reaction [Ga(OH)₃–OSi(OH)₃]⁻(aq) + HCl(aq) (Ga–O cleavage, Ga silicate cluster model), 3 additional explicit water molecules, 1 M pre-associated etchant, alternative to the lowest pathway found, incoming group binds to the metal first by ωB97M-V/SMD//B3LYP-D4 (remark: this method missed its lab check; the vibrations don't confirm a saddle; the metal has fewer neighbors than in many solids, so may react far more easily than its film; the metal may hold too few waters; ωB97M-V's barriers on metals are below measured ones; forms with a further bridge, which can be much lower, were left out) -> ΔG‡(25 °C, largest rise from reactants or any earlier minimum) 54.5 kJ mol⁻¹
the aqueous cleavage of the In-N bond of In(OH)F(H2O)-NHIn(OH)2(H2O) (a cluster model of InN) by HF, 3 further explicit waters, etchant at 1 mol/L, a path on which the metal first binds the new group by ωB97M-V/C-PCM//B3LYP-D4 (remark: this method missed its lab check; the metal has fewer neighbors than in many solids, so may react far more easily than its film; the metal may hold too few waters; ωB97M-V's barriers on metals are below measured ones; forms with a further bridge, which can be much lower, were left out) -> ΔG‡(25 °C, largest rise from reactants or any earlier minimum) 55.9 kJ mol⁻¹, log10(k_Eyring/s⁻¹) per bond at 25 °C with 1 mol/L etchant 3.0
the aqueous cleavage of the Si-O bond of Si(OH)2F-OSiH3 (a cluster model of SiO2) by OH⁻, 1 further explicit water, etchant at 1 mol/L, associative path by ωB97M-V/SMD//B3LYP-D4 (remark: this method missed its lab check; with so few waters the separated reactants lie too high, so the etchant seems too reactive) -> ΔG‡(25 °C, largest rise from reactants or any earlier minimum) 48.2 kJ mol⁻¹, log10(k_Eyring/s⁻¹) per bond at 25 °C with 1 mol/L etchant 4.3
Si–O bond cleavage in Si(OH)F₂-OSiH₃ (a cluster model of SiO₂) by HCl in aqueous solution, explicit solvation by 3 extra waters, 1 molar etchant in preassociated form, associative channel, distinct from the lowest channel identified by LC-ωPBE-D3(BJ)/SMD//B3LYP-D4 (remark: this method missed its lab check) -> ΔG‡(25 °C, largest rise from reactants or any earlier minimum) 84.7 kJ mol⁻¹
aqueous reaction Si(OH)₂NH(SiH₂NH) (ring cluster model of silicon nitride) + H₃PO₄ with Si–N cleavage at Si(OH)₂-NH, 3 additional explicit waters, etchant concentration 1 mol/L, associative mechanism, alternative to the lowest-energy path located by ωB97M-V/SMD//B3LYP-D4 (remark: this method missed its lab check; rough, as a constrained structure stands in for a saddle; ωB97M-V's Si-N barriers are far below those from measured etch rates) -> ΔG‡(25 °C, largest rise from reactants or any earlier minimum) 14.2 kJ mol⁻¹
breaking of the Si-N bond by F⁻(aq) in silicon nitride modeled as the cluster Si(NHSiH₃)₂(NH₂)-NHSiH₃, 3 additional explicit water molecules, 1 M etchant, associative mechanism by r2SCAN-D4/SMD//B3LYP-D4 (remark: this method missed its lab check; ωB97M-V's Si-N barriers are far below those from measured etch rates) -> ΔG‡(25 °C, largest rise from reactants or any earlier minimum) 69.8 kJ mol⁻¹, log10(k_Eyring/s⁻¹) per bond at 25 °C with 1 mol/L etchant 0.6
SiHF₂-SiH₃ + HO₂⁻ reaction in water (Si–Si bond oxidation, silicon cluster model), 3 additional explicit water molecules, 1 M etchant, stepwise oxidation by ωB97M-V/SMD//B3LYP-D4 (remark: this method missed its lab check; another path, with a much lower barrier, may be taken instead) -> ΔG‡(25 °C, largest rise from reactants or any earlier minimum) 36.3 kJ mol⁻¹, log10(k_Eyring/s⁻¹) per bond at 25 °C with 1 mol/L etchant 6.4
the aqueous cleavage of the Ge-H bond of GeH(SiH3)F-H (a cluster model of SiGe) by water, 3 further explicit waters, in pure water, associative path by LC-ωPBE-D3(BJ)/SMD//B3LYP-D4 (remark: this method missed its lab check; ωB97M-V's barriers for Ge and SiGe are far above those from measured etch rates) -> ΔG‡(25 °C, largest rise from reactants or any earlier minimum) 136.9 kJ mol⁻¹, log10 k (Eyring, per bond, k in s⁻¹, 25 °C, pure water) -11.2
the aqueous cleavage of the Si-O bond of Si(OH)3-OCH3 (a cluster model of deposited SiO2) by HF, 3 further explicit waters, etchant at 1 mol/L, associative path by r2SCAN-D4/SMD//B3LYP-D4 (remark: this method missed its lab check) -> ΔG‡(25 °C, largest rise from reactants or any earlier minimum) 56.1 kJ mol⁻¹, log10(k_Eyring/s⁻¹) per bond at 25 °C with 1 mol/L etchant 3.0
the aqueous cleavage of the Al-Sb bond of Al(OH)2(H2O)-SbH2 (a cluster model of AlSb) by HBr, 3 further explicit waters, etchant at 1 mol/L, its parts already together, a path on which the metal first binds the new group by r2SCAN-D4/SMD//B3LYP-D4 (remark: this method missed its lab check; the metal has fewer neighbors than in many solids, so may react far more easily than its film; the metal may hold too few waters; ωB97M-V's barriers on metals are below measured ones) -> ΔG‡(25 °C, largest rise from reactants or any earlier minimum) 43.4 kJ mol⁻¹, per-bond log10 TST rate (rate in s⁻¹) for 1 M preassociated etchant at T = 25 °C 5.2
aqueous cleavage of the Si-O bond of Si(CH2NH2)(OH)2-OSiH3 (a cluster model of a low-k film or a silane's monolayer) by acid hydrolysis with H3O⁺, 3 additional explicit water molecules, 1 M etchant, associative mechanism by LC-ωPBE-D3(BJ)/SMD//B3LYP-D4 (remark: this method missed its lab check) -> ΔG‡(25 °C, largest rise from reactants or any earlier minimum) 65.7 kJ mol⁻¹, log10(k_Eyring/s⁻¹) per bond at 25 °C with 1 mol/L etchant 1.3
hydrolysis of the Si-H bond of Si(GeH₃)(SiH₃)(OH)-H (SiGe cluster model) in water, 3 additional explicit water molecules, pure water, associative pathway, not the lowest one found by r2SCAN-D4/SMD//B3LYP-D4 (remark: this method missed its lab check; a structure keeps a stray imaginary mode) -> ΔG‡(25 °C, largest rise from reactants or any earlier minimum) 83.3 kJ mol⁻¹
aqueous cleavage of the Ge-S bond of Ge(OH)3-SGeH3 (a cluster model of sulfur-passivated germanium) by acid hydrolysis with H3O⁺, 3 additional explicit waters, etchant concentration 1 mol/L, associative mechanism, alternative to the lowest-energy path located by ωB97M-V/SMD//B3LYP-D4 (remark: this method missed its lab check; probably too high, as the hydronium must stay beside the bond) -> ΔG‡(25 °C, largest rise from reactants or any earlier minimum) 105.2 kJ mol⁻¹
breaking of the Si-O bond in a cluster model of SiO₂, Si(OSiH₃)(OH)₂-OH, by HF with H₃O⁺ participation in the aqueous phase, microsolvated by 3 additional H2O, c(preassociated etchant) = 1 mol/L, associative path by PBE0-D3(BJ)/SMD//B3LYP-D4 (remark: this method missed its lab check) -> ΔG‡(25 °C, largest rise from reactants or any earlier minimum) 67.8 kJ mol⁻¹, per-bond log10 TST rate (rate in s⁻¹) for 1 M preassociated etchant at T = 25 °C 0.9
OH⁻-induced splitting of GeHF₂-SiH₃ (SiGe model cluster) at its Ge–Si bond under aqueous conditions, 3 additional explicit water molecules, 1 M etchant, associative mechanism by LC-ωPBE-D3(BJ)/SMD//B3LYP-D4 (remark: this method missed its lab check; rough, as its top isn't a saddle; ωB97M-V's barriers for Ge and SiGe are far above those from measured etch rates) -> ΔG‡(25 °C, largest rise from reactants or any earlier minimum) 144.1 kJ mol⁻¹, log10(k_Eyring/s⁻¹) per bond at 25 °C with 1 mol/L etchant -12.4
aqueous cleavage of the Si-N bond of SiCl(OH)2-NHSiH3 (a cluster model of nitride with leftover Cl) by water, associative pathway in pure water, 3 extra explicit H2O by ωB97M-V/SMD//B3LYP-D4 (remark: this method missed its lab check; ωB97M-V's Si-N barriers are far below those from measured etch rates) -> ΔG‡(25 °C, largest rise from reactants or any earlier minimum) 56.8 kJ mol⁻¹, log10 k (Eyring, per bond, k in s⁻¹, 25 °C, pure water) 2.8
H₂PO₄⁻-induced splitting of WO₂(OH)-OWO₂OH (WO₃ model cluster) at its W–O bond under aqueous conditions, with 3 extra explicit water molecules and 1 M etchant, route where the new group first attaches to the metal by LC-ωPBE-D3(BJ)/SMD//B3LYP-D4 (remark: this method missed its lab check; the metal has fewer neighbors than in many solids, so may react far more easily than its film; the metal may hold too few waters; ωB97M-V's barriers on metals are below measured ones; forms with a further bridge, which can be much lower, were left out) -> ΔG‡(25 °C, largest rise from reactants or any earlier minimum) 44.0 kJ mol⁻¹, log10(k_Eyring/s⁻¹) per bond at 25 °C with 1 mol/L etchant 5.1
NH₂OH-induced Hf-O bond rupture in the Hf(OH)₃-OHf(OH)₃ cluster model of HfO₂ in aqueous media with the reagent's O as the donor atom, 3 additional explicit water molecules, 1 M etchant, alternative to the lowest pathway found, incoming group binds to the metal first by r2SCAN-D4/SMD//B3LYP-D4 (remark: this method missed its lab check; the metal has fewer neighbors than in many solids, so may react far more easily than its film; the metal may hold too few waters; ωB97M-V's barriers on metals are below measured ones; forms with a further bridge, which can be much lower, were left out) -> ΔG‡(25 °C, largest rise from reactants or any earlier minimum) 64.0 kJ mol⁻¹
the aqueous cleavage of the Ge-H bond of Ge(SiH3)(OH)2-H (a cluster model of SiGe) by water, 3 further explicit waters, in pure water, associative path by r2SCAN-D4/SMD//B3LYP-D4 (remark: this method missed its lab check; ωB97M-V's barriers for Ge and SiGe are far above those from measured etch rates) -> ΔG‡(25 °C, largest rise from reactants or any earlier minimum) 110.6 kJ mol⁻¹, log10 k (Eyring, per bond, k in s⁻¹, 25 °C, pure water) -6.6
acid hydrolysis of the Si–N bond of Si(OH)₂-NH in the Si(OH)₂NH(SiH₂NH)₃ ring (silicon nitride cluster model) with H₃O⁺ in aqueous solution, 3 additional explicit waters, etchant concentration 1 mol/L, associative mechanism, alternative to the lowest-energy path located by ωB97M-V/C-PCM//B3LYP-D4 (remark: this method missed its lab check; ωB97M-V's Si-N barriers are far below those from measured etch rates) -> ΔG‡(25 °C, largest rise from reactants or any earlier minimum) 44.0 kJ mol⁻¹
H₂SO₄-assisted hydrolysis of the Si–O bond in Si(OSiH₃)₂(CH₃)-OSiH₃ (a low-k organosilicate cluster model) in aqueous solution, microsolvated by 3 additional H2O, c(preassociated etchant) = 1 mol/L, associative path by PBE0-D3(BJ)/SMD//B3LYP-D4 (remark: this method missed its lab check) -> ΔG‡(25 °C, largest rise from reactants or any earlier minimum) 90.8 kJ mol⁻¹, per-bond log10 TST rate (rate in s⁻¹) for 1 M preassociated etchant at T = 25 °C -3.1
NH₃ attack on the germanium model cluster GeH₂(GeH₃)-GeH₃ with Ge–Ge bond rupture in aqueous solution, with 3 extra explicit water molecules and 1 M etchant, via a direct route with no adduct, other than the lowest route identified by LC-ωPBE-D3(BJ)/SMD//B3LYP-D4 (remark: this method missed its lab check; rough, as a constrained structure stands in for a saddle; ωB97M-V's barriers for Ge and SiGe are far above those from measured etch rates) -> ΔG‡(25 °C, largest rise from reactants or any earlier minimum) 159.0 kJ mol⁻¹
H₃PO₄-mediated Si–O bond scission in aqueous Si(OH)₃-OSn(OH)₃ (a molecular model of tin silicate), 3 additional explicit waters, etchant concentration 1 mol/L, associative mechanism, alternative to the lowest-energy path located by PBE0-D3(BJ)/SMD//B3LYP-D4 (remark: this method missed its lab check; the metal has fewer neighbors than in many solids, so may react far more easily than its film; the metal may hold too few waters; forms with a further bridge, which can be much lower, were left out) -> ΔG‡(25 °C, largest rise from reactants or any earlier minimum) 55.5 kJ mol⁻¹
hydrolytic cleavage of the boron–oxygen bond of the B₂O₃ model compound B(OH)₂-OB(OH)₂ by H2O in an aqueous medium, 3 additional explicit water molecules, pure water, associative pathway, not the lowest one found by ωB97M-V/C-PCM//B3LYP-D4 (remark: this method missed its lab check) -> ΔG‡(25 °C, largest rise from reactants or any earlier minimum) 59.7 kJ mol⁻¹
Si–O bond scission in SiF₃-OSi(OH)₃, a molecular model of SiO₂, via acidic hydrolysis with H₃O⁺ in water, 3 additional explicit water molecules, 1 M etchant, associative mechanism by ωB97M-V/SMD//B3LYP-D4 (remark: this method missed its lab check; probably too high, as the hydronium must stay beside the bond) -> ΔG‡(25 °C, largest rise from reactants or any earlier minimum) 67.8 kJ mol⁻¹, log10(k_Eyring/s⁻¹) per bond at 25 °C with 1 mol/L etchant 0.9, decimal logarithm of the second-order Eyring rate coefficient per bond in dm³ mol⁻¹ s⁻¹ at 25 °C and infinite dilution 0.9
hydrolytic cleavage by H₃O⁺(aq) of the Si–O bond in Si(NH₂)₃-OSiH₃ (a molecular model of SiO_xN_y), 3 additional explicit waters, etchant concentration 1 mol/L, associative mechanism, alternative to the lowest-energy path located by ωB97M-V/C-PCM//B3LYP-D4 (remark: this method missed its lab check) -> ΔG‡(25 °C, largest rise from reactants or any earlier minimum) 110.7 kJ mol⁻¹
aqueous cleavage of the Si-N bond of SiF2-NH in the ring SiF2NH(SiH2NH)2 (a cluster model of silicon nitride) by HF with H3O⁺, microsolvated by 3 additional H2O, c(preassociated etchant) = 1 mol/L, associative path by LC-ωPBE-D3(BJ)/SMD//B3LYP-D4 (remark: this method missed its lab check; rough, as its top isn't a saddle; ωB97M-V's Si-N barriers are far below those from measured etch rates) -> ΔG‡(25 °C, largest rise from reactants or any earlier minimum) 28.0 kJ mol⁻¹, per-bond log10 TST rate (rate in s⁻¹) for 1 M preassociated etchant at T = 25 °C 7.9
hydrolytic cleavage by H₃O⁺(aq) of the Si–O bond in Si(NHSiH₃)(OSiH₃)(OH)-OSiH₃ (a molecular model of SiO_xN_y), 3 additional explicit water molecules, 1 M etchant, associative mechanism by r2SCAN-D4/SMD//B3LYP-D4 (remark: this method missed its lab check) -> ΔG‡(25 °C, largest rise from reactants or any earlier minimum) 59.8 kJ mol⁻¹, log10(k_Eyring/s⁻¹) per bond at 25 °C with 1 mol/L etchant 2.3
the aqueous cleavage of the Si-N bond of SiH2(NH2)-NHSiH3 (a cluster model of hydrogen-rich nitride or polysilazane) by HF, 3 further explicit waters, etchant at 1 mol/L, an alternative to the lowest path found, associative path by PBE0-D3(BJ)/SMD//B3LYP-D4 (remark: this method missed its lab check; ωB97M-V's Si-N barriers are far below those from measured etch rates) -> ΔG‡(25 °C, largest rise from reactants or any earlier minimum) 71.3 kJ mol⁻¹
aqueous cleavage of the Si-Cl bond of Si(OSiH3)2(OH)-Cl (a cluster model of SiO2 with leftover Cl) by HF, 3 additional explicit water molecules, 1 M etchant, associative mechanism by ωB97M-V/SMD//B3LYP-D4 (remark: this method missed its lab check) -> ΔG‡(25 °C, largest rise from reactants or any earlier minimum) 45.1 kJ mol⁻¹, log10(k_Eyring/s⁻¹) per bond at 25 °C with 1 mol/L etchant 4.9, decimal logarithm of the second-order Eyring rate coefficient per bond in dm³ mol⁻¹ s⁻¹ at 25 °C and infinite dilution 4.9
the aqueous cleavage of the Si-H bond of Si(OH)F2-H by water, 3 further explicit waters, in pure water, an alternative to the lowest path found, associative path by LC-ωPBE-D3(BJ)/SMD//B3LYP-D4 (remark: this method missed its lab check) -> ΔG‡(25 °C, largest rise from reactants or any earlier minimum) 76.1 kJ mol⁻¹
the aqueous cleavage of the In-N bond of InCl2(H2O)-NH2 (a cluster model of InN) by HCl, 3 further explicit waters, etchant at 1 mol/L, its parts already together, a path on which the metal first binds the new group by ωB97M-V/SMD//B3LYP-D4 (remark: this method missed its lab check; the metal has fewer neighbors than in many solids, so may react far more easily than its film; the metal may hold too few waters; ωB97M-V's barriers on metals are below measured ones) -> ΔG‡(25 °C, largest rise from reactants or any earlier minimum) 49.4 kJ mol⁻¹, per-bond log10 TST rate (rate in s⁻¹) for 1 M preassociated etchant at T = 25 °C 4.1